Compound  Space group  Method  Result
orthorhombic SrYNi10  Pmmm, #47  r²SCAN  Fermi-level DOS projected onto Sr 4d orbitals (per eV per Sr atom) 0.20; Fermi-level DOS projected onto Y 4d orbitals (per eV per Y atom) 0.24; Fermi-level DOS projected onto Ni 3d orbitals (per eV per Ni atom) 0.75
NaBa2O  Cmme  r2SCAN+rVV10  Fermi-level DOS projected onto Ba 5d orbitals (per eV per Ba atom) 0.50; Fermi-level DOS projected onto O 2p orbitals (per eV per O atom) 0.042
AuCu3-type LaPd3  -  r²SCAN  Fermi-level DOS projected onto La 5d orbitals (per eV per La atom) 0.31; Fermi-level DOS projected onto La 4f orbitals (per eV per La atom) 0.027; Fermi-level DOS projected onto Pd 4d orbitals (per eV per Pd atom) 0.049
AgAuO2  I4122  r²SCAN  Fermi-level DOS projected onto Ag 4d orbitals (per eV per Ag atom) 0.19; Fermi-level DOS projected onto Au 5d orbitals (per eV per Au atom) 0.062; Fermi-level DOS projected onto O 2p orbitals (per eV per O atom) 0.13
hexagonal Mg3Pd  P6_3/mmc, #194  r²SCAN  Fermi-level DOS projected onto Pd 4d orbitals (per eV per Pd atom) 0.11
monoclinic Ca5Ge5Si2  C2/m, #12  r²SCAN  Fermi-level DOS projected onto Ca 3d orbitals (per eV per Ca atom) 0.30; Fermi-level DOS projected onto Ge 4s orbitals (per eV per Ge atom) 0.040; Fermi-level DOS projected onto Ge 4p orbitals (per eV per Ge atom) 0.38; Fermi-level DOS projected onto Si 3p orbitals (per eV per Si atom) 0.37
monoclinic Rb5Hg2F12  C2/m, #12  r²SCAN  Fermi-level DOS projected onto Hg 5d orbitals (per eV per Hg atom) 0.59; Fermi-level DOS projected onto F 2p orbitals (per eV per F atom) 0.20
monoclinic AgSn2GeTe4  P2/m, #10  r2SCAN+rVV10  Fermi-level DOS projected onto Te 5p orbitals (per eV per Te atom) 0.28
tetragonal Pt6CuIn  P4/mmm, #123  r²SCAN  Fermi-level DOS projected onto Pt 5d orbitals (per eV per Pt atom) 0.99; Fermi-level DOS projected onto Cu 3d orbitals (per eV per Cu atom) 0.41; Fermi-level DOS projected onto In 5s orbitals (per eV per In atom) 0.25; Fermi-level DOS projected onto In 5p orbitals (per eV per In atom) 0.15
orthorhombic YIn  Pnma, #62  r²SCAN  Fermi-level DOS projected onto Y 4d orbitals (per eV per Y atom) 0.76; Fermi-level DOS projected onto In 5s orbitals (per eV per In atom) 0.027; Fermi-level DOS projected onto In 5p orbitals (per eV per In atom) 0.22
tetragonal La2Cu  I4/mmm, #139  r²SCAN  Fermi-level DOS projected onto La 5d orbitals (per eV per La atom) 1.06; Fermi-level DOS projected onto La 4f orbitals (per eV per La atom) 0.11; Fermi-level DOS projected onto Cu 3d orbitals (per eV per Cu atom) 0.14
tetragonal Sr2PdGa4Ge3  P-4m2, #115  r²SCAN  Fermi-level DOS projected onto Sr 4d orbitals (per eV per Sr atom) 0.28; Fermi-level DOS projected onto Pd 4d orbitals (per eV per Pd atom) 0.17; Fermi-level DOS projected onto Ga 4s orbitals (per eV per Ga atom) 0.088; Fermi-level DOS projected onto Ga 4p orbitals (per eV per Ga atom) 0.24; Fermi-level DOS projected onto Ge 4s orbitals (per eV per Ge atom) 0.068; Fermi-level DOS projected onto Ge 4p orbitals (per eV per Ge atom) 0.14
BaMg2  Fd-3m  r²SCAN  Fermi-level DOS projected onto Ba 5d orbitals (per eV per Ba atom) 2.05
tetragonal La2PdPt4Al3  P-4m2, #115  r²SCAN  Fermi-level DOS projected onto La 5d orbitals (per eV per La atom) 0.51; Fermi-level DOS projected onto La 4f orbitals (per eV per La atom) 0.072; Fermi-level DOS projected onto Pd 4d orbitals (per eV per Pd atom) 0.20; Fermi-level DOS projected onto Pt 5d orbitals (per eV per Pt atom) 0.18; Fermi-level DOS projected onto Al 3p orbitals (per eV per Al atom) 0.37
orthorhombic NiRhSn2  Pnnm, #58  r²SCAN  Fermi-level DOS projected onto Ni 3d orbitals (per eV per Ni atom) 0.47; Fermi-level DOS projected onto Rh 4d orbitals (per eV per Rh atom) 0.36; Fermi-level DOS projected onto Sn 5s orbitals (per eV per Sn atom) 0.052; Fermi-level DOS projected onto Sn 5p orbitals (per eV per Sn atom) 0.36
tetragonal TaPd12Au3  P4/mmm, #123  r²SCAN  Fermi-level DOS projected onto Ta 5d orbitals (per eV per Ta atom) 0.47; Fermi-level DOS projected onto Pd 4d orbitals (per eV per Pd atom) 0.82; Fermi-level DOS projected onto Au 5d orbitals (per eV per Au atom) 0.21
monoclinic Sc6Pt5Al  P2/m, #10  r²SCAN  Fermi-level DOS projected onto Sc 3d orbitals (per eV per Sc atom) 0.61; Fermi-level DOS projected onto Pt 5d orbitals (per eV per Pt atom) 0.22; Fermi-level DOS projected onto Al 3p orbitals (per eV per Al atom) 0.54
NbNi15Al4  P4/mmm  r²SCAN  Fermi-level DOS projected onto Nb 4d orbitals (per eV per Nb atom) 0.19; Fermi-level DOS projected onto Ni 3d orbitals (per eV per Ni atom) 0.51; Fermi-level DOS projected onto Al 3p orbitals (per eV per Al atom) 0.12
Y10RuGa3  P63/mmc  r²SCAN  Fermi-level DOS projected onto Y 4d orbitals (per eV per Y atom) 0.85; Fermi-level DOS projected onto Ru 4d orbitals (per eV per Ru atom) 0.20; Fermi-level DOS projected onto Ga 4s orbitals (per eV per Ga atom) 0.031; Fermi-level DOS projected onto Ga 4p orbitals (per eV per Ga atom) 0.53
Hf4AlGe7  I-4m2  r²SCAN  Fermi-level DOS projected onto Hf 5d orbitals (per eV per Hf atom) 0.33; Fermi-level DOS projected onto Al 3p orbitals (per eV per Al atom) 0.099; Fermi-level DOS projected onto Ge 4s orbitals (per eV per Ge atom) 0.016; Fermi-level DOS projected onto Ge 4p orbitals (per eV per Ge atom) 0.11
trigonal Ba3PaTi2O9  P-3m1, #164  r²SCAN  Fermi-level DOS projected onto Ba 5d orbitals (per eV per Ba atom) 0.034; Fermi-level DOS projected onto Pa 6d orbitals (per eV per Pa atom) 0.091; Fermi-level DOS projected onto Pa 5f orbitals (per eV per Pa atom) 0.26; Fermi-level DOS projected onto Ti 3d orbitals (per eV per Ti atom) 1.44; Fermi-level DOS projected onto O 2p orbitals (per eV per O atom) 0.019
orthorhombic Ba3Mg8Ag3  Immm, #71  r²SCAN  Fermi-level DOS projected onto Ba 5d orbitals (per eV per Ba atom) 0.92; Fermi-level DOS projected onto Ag 4d orbitals (per eV per Ag atom) 0.023
CrNi2Ru  Pmmn  r²SCAN  Fermi-level DOS projected onto Cr 3d orbitals (per eV per Cr atom) 0.73; Fermi-level DOS projected onto Ni 3d orbitals (per eV per Ni atom) 1.03; Fermi-level DOS projected onto Ru 4d orbitals (per eV per Ru atom) 0.99
tetragonal YPd14In  P4/mmm, #123  r²SCAN  Fermi-level DOS projected onto Y 4d orbitals (per eV per Y atom) 0.13; Fermi-level DOS projected onto Pd 4d orbitals (per eV per Pd atom) 0.94; Fermi-level DOS projected onto In 5s orbitals (per eV per In atom) 0.078; Fermi-level DOS projected onto In 5p orbitals (per eV per In atom) 0.18
monoclinic RaSrAs6  Cm, #8  r2SCAN+rVV10  Fermi-level DOS projected onto Ra 6d orbitals (per eV per Ra atom) 0.028; Fermi-level DOS projected onto Sr 4d orbitals (per eV per Sr atom) 0.027; Fermi-level DOS projected onto As 4s orbitals (per eV per As atom) 0.006; Fermi-level DOS projected onto As 4p orbitals (per eV per As atom) 0.055
tetragonal SrRuGe3  I4mm, #107  r²SCAN  Fermi-level DOS projected onto Sr 4d orbitals (per eV per Sr atom) 0.40; Fermi-level DOS projected onto Ru 4d orbitals (per eV per Ru atom) 0.90; Fermi-level DOS projected onto Ge 4s orbitals (per eV per Ge atom) 0.056; Fermi-level DOS projected onto Ge 4p orbitals (per eV per Ge atom) 0.36
tetragonal ScNi2RuB  P4/mmm, #123  r²SCAN  Fermi-level DOS projected onto Sc 3d orbitals (per eV per Sc atom) 0.013; Fermi-level DOS projected onto Ni 3d orbitals (per eV per Ni atom) 0.15; Fermi-level DOS projected onto Ru 4d orbitals (per eV per Ru atom) 0.12; Fermi-level DOS projected onto B 2p orbitals (per eV per B atom) 0.041
monoclinic TiNb2Pd8  C2/m, #12  r²SCAN  Fermi-level DOS projected onto Ti 3d orbitals (per eV per Ti atom) 0.90; Fermi-level DOS projected onto Nb 4d orbitals (per eV per Nb atom) 1.11; Fermi-level DOS projected onto Pd 4d orbitals (per eV per Pd atom) 0.24
trigonal BaCaCu2Si2  P-3m1, #164  r²SCAN  Fermi-level DOS projected onto Ba 5d orbitals (per eV per Ba atom) 0.44; Fermi-level DOS projected onto Ca 3d orbitals (per eV per Ca atom) 0.41; Fermi-level DOS projected onto Cu 3d orbitals (per eV per Cu atom) 0.24; Fermi-level DOS projected onto Si 3p orbitals (per eV per Si atom) 1.22
monoclinic La4Co2Ni5  P2/m, #10  r²SCAN  Fermi-level DOS projected onto La 5d orbitals (per eV per La atom) 0.46; Fermi-level DOS projected onto La 4f orbitals (per eV per La atom) 0.055; Fermi-level DOS projected onto Co 3d orbitals (per eV per Co atom) 0.46; Fermi-level DOS projected onto Ni 3d orbitals (per eV per Ni atom) 0.35
tetragonal BaMg6Ge2  P4/mmm, #123  r²SCAN  Fermi-level DOS projected onto Ba 5d orbitals (per eV per Ba atom) 0.33; Fermi-level DOS projected onto Ge 4s orbitals (per eV per Ge atom) 0.035; Fermi-level DOS projected onto Ge 4p orbitals (per eV per Ge atom) 0.25
monoclinic Co2Ni3Pt2  C2/m, #12  r²SCAN  Fermi-level DOS projected onto Co 3d orbitals (per eV per Co atom) 0.72; Fermi-level DOS projected onto Ni 3d orbitals (per eV per Ni atom) 0.82; Fermi-level DOS projected onto Pt 5d orbitals (per eV per Pt atom) 0.34